{"formula": "film of a-Y₀.₆Si₀.₄O₁.₇ on GaN", "xc": "r2SCAN with hybrid band edges", "remark": "a learned potential made the glass; this method failed a lab check: barrier for electrons", "electron barrier [eV]": 2.415}
{"formula": "TiN deposited on β-Ga₂O₃(100)", "xc": "r2SCAN with HSE06 band edges", "remark": "this method failed its lab check", "electron barrier [eV]": 0.02, "hole barrier [eV]": 4.16, "observed": "TiN on Ga2O3 (β): Schottky barrier for electrons 0.98 eV (single crystal, (-201) face, Richardson plot)"}
{"formula": "film of a-Ga₂Sr₂O₅ on Si", "xc": "r2SCAN with hybrid band edges", "remark": "a learned potential made the glass; this method failed its lab check", "electron barrier [eV]": 0.602, "hole barrier [eV]": 3.541}
{"formula": "TiSi₂(001) (Cmcm)/hexagonal SrTa₄O₁₁(112̄2) interface", "xc": "r2SCAN+rVV10 with HSE06 band edges", "remark": "this method failed a lab check: a barrier's change between two metals on one substrate", "electron barrier [eV]": 0.50, "hole barrier [eV]": 4.41}
{"formula": "orthorhombic IrGe(001)/tetragonal Ba₄Sb₂O(001) interface", "xc": "r2SCAN+rVV10 with HSE06 band edges", "remark": "this method failed a lab check: a barrier's change between two metals on one substrate", "electron barrier [eV]": 0.19, "hole barrier [eV]": 0.76}
{"formula": "Zr₂Rh deposited on 6H-SiC(0001)", "xc": "r2SCAN with HSE06 band edges", "remark": "this method failed its lab check", "electron barrier [eV]": 1.13, "hole barrier [eV]": 1.78}
{"formula": "hexagonal Mg(101̄0)/monoclinic As₂Te₃(100) interface", "xc": "r2SCAN+rVV10 with HSE06 band edges", "remark": "this method failed a lab check: a barrier's change between two metals on one substrate", "electron barrier [eV]": 0.13, "hole barrier [eV]": 0.53}
{"formula": "Bi_Si at the MoSi₂(001)/Si(110) interface", "case": "1.59×10¹⁴ per cm²", "xc": "r2SCAN", "remark": "an idealized interface; this method failed its lab check", "electron barrier [eV]": 0.31, "hole barrier [eV]": 0.47}